Calculated properties

Calculations on a (001)-oriented film of Ni2Cu3 (about 13 Å thick ({110} on the underlying cubic axes), with Ir for the outermost Ni) with DFT-PBE yield a mean nearest-neighbor separation of 2.508 Å, a vertical height h between the lowest and highest atoms of 11.62 Å and a substituent–host NN distance in the slab of 2.566 Å.

With DFT-PBE, we obtain for a L12 Ni3Pd(111) slab (4.2 Å film) a mean nearest-neighbor separation of 2.476 Å, a slab thickness between the outermost nuclei of 2.344 Å and a closest atom–atom distance of 2.440 Å.

With DFT-PBE, we obtain for a Co3Ir(0001) slab in P63/mmc (4.1 Å film) a mean nearest-neighbor separation of 2.459 Å, a slab thickness between the outermost nuclei of 2.028 Å and a closest atom–atom distance of 2.444 Å.

With DFT-PBEsol, we obtain for the (100) surface of MoP2 in C2/m (11.1 Å film) a mean nearest-neighbor separation of 2.394 Å, a slab thickness between the outermost nuclei of 9.294 Å and a closest atom–atom distance of 2.237 Å.

With DFT-PBE, we obtain for a FeCoB2(100) slab in Pmn21 (9.0 Å film) a mean nearest-neighbor separation of 1.933 Å, a slab thickness between the outermost nuclei of 7.404 Å and a closest atom–atom distance of 1.784 Å.

Calculations on a B2NP(11-20) slab in P3m1 (8.6 Å film) with DFT-PBEsol yield a mean nearest-neighbor separation of 1.627 Å, a slab thickness between the outermost nuclei of 8.037 Å and a closest atom–atom distance of 1.448 Å.

With DFT-PBEsol, we obtain for a B2 HfRu(110) slab (13.6 Å film) a mean nearest-neighbor separation of 2.719 Å, a slab thickness between the outermost nuclei of 11.36 Å and a closest atom–atom distance of 2.619 Å.

With DFT-PBE, we obtain for the (11-20) surface of ZrSiC2 in R3m (5.0 Å film) a mean nearest-neighbor separation of 1.940 Å, a slab thickness between the outermost nuclei of 3.609 Å and a closest atom–atom distance of 1.824 Å.

Calculations on a SrPd2BiP(110) slab in I4mm (8.9 Å film) with DFT-r2SCAN (remark: doubtful: the cells may differ in a second way, such as a distortion that only some of them made, so their differences needn't come from the stated change) yield a mean nearest-neighbor separation of 2.549 Å, a slab thickness between the outermost nuclei of 7.652 Å and a closest atom–atom distance of 2.312 Å.

Calculations on a Ni2B(100) slab in I4/mcm (4.9 Å film) with DFT-r2SCAN yield a mean nearest-neighbor separation of 1.954 Å, a slab thickness between the outermost nuclei of 3.900 Å and a closest atom–atom distance of 1.924 Å.

Calculations on an ordered InP0.5Sb0.5(11-20) slab in P3m1 (8.9 Å film) with DFT-PBE yield a mean nearest-neighbor separation of 2.629 Å, a slab thickness between the outermost nuclei of 7.729 Å and a closest atom–atom distance of 2.531 Å.

Calculations on a (100)-oriented film of KMgBi (about 7 Å thick (on the ordered crystal's own axes), with Tl for the outermost K) with DFT-PBEsol yield a mean nearest-neighbor separation of 3.020 Å, a vertical height h between the lowest and highest atoms of 5.338 Å and a substituent–host NN distance in the slab of 3.348 Å.

Calculations on a tetragonal GeO2(001) slab (7.2 Å film) with DFT-PBEsol yield a mean nearest-neighbor separation of 1.841 Å and a slab thickness between the outermost nuclei of 6.124 Å.

With DFT-PBEsol, we obtain for a BaCo2As2(101) slab in I4/mmm (7.3 Å film) a mean nearest-neighbor separation of 2.450 Å, a slab thickness between the outermost nuclei of 6.231 Å and a closest atom–atom distance of 2.222 Å.

Calculations on a wurtzite InP(11-20) slab in P63mc (8.4 Å film) with DFT-r2SCAN yield a mean nearest-neighbor separation of 2.517 Å, a slab thickness between the outermost nuclei of 6.660 Å and a closest atom–atom distance of 2.493 Å.

With PBE+D3(BJ), we obtain for an ultrathin sheet of ordered In0.5Ga0.5Se in Cm (2 layers) a mean nearest-neighbor separation of 2.535 Å, a vertical height h between the lowest and highest atoms of 13.50 Å and a mean interlayer distance of 8.192 Å.

With DFT-PBEsol, we obtain for the (100) surface of TiMoSi2 in Pmn21 (3.9 Å film) a mean nearest-neighbor separation of 2.497 Å, a slab thickness between the outermost nuclei of 2.292 Å and a closest atom–atom distance of 2.489 Å.

With DFT-r2SCAN, we obtain for a RuIn3(001) slab in P42/mnm (7.2 Å film) a mean nearest-neighbor separation of 2.675 Å, a slab thickness between the outermost nuclei of 6.889 Å and a closest atom–atom distance of 2.615 Å.

With DFT-PBEsol, we obtain for the (001) surface of BiPO4 in Cmcm (14.4 Å film) a mean nearest-neighbor separation of 1.678 Å, a slab thickness between the outermost nuclei of 13.16 Å and a closest atom–atom distance of 1.537 Å.

With DFT-PBE, we obtain for a Mn3Ir(0001) slab in P63/mmc (4.0 Å film) (remark: doubtful) a mean nearest-neighbor separation of 2.347 Å, a slab thickness between the outermost nuclei of 1.988 Å and a closest atom–atom distance of 2.312 Å.

Calculations on a beta-CuCl(11-20) slab (3.7 Å film) with DFT-PBEsol yield a mean nearest-neighbor separation of 2.201 Å, a slab thickness between the outermost nuclei of 2.166 Å and a closest atom–atom distance of 2.201 Å.

With DFT-PBEsol, we obtain for an ordered In0.75Al0.25N(11-20) slab in P3m1 (8.6 Å film) a mean nearest-neighbor separation of 2.011 Å, a slab thickness between the outermost nuclei of 7.211 Å and a closest atom–atom distance of 1.799 Å.

With DFT-PBEsol, we obtain for an anti-Ruddlesden-Popper Sr4Sb2O(100) slab in I4/mmm (12.3 Å film) a mean nearest-neighbor separation of 2.813 Å, a slab thickness between the outermost nuclei of 10.37 Å and a closest atom–atom distance of 2.408 Å.

Calculations on a SiC(10-10) slab in P63/mmc (9.9 Å film) with DFT-PBEsol yield a mean nearest-neighbor separation of 1.994 Å, a slab thickness between the outermost nuclei of 8.862 Å and a closest atom–atom distance of 1.959 Å.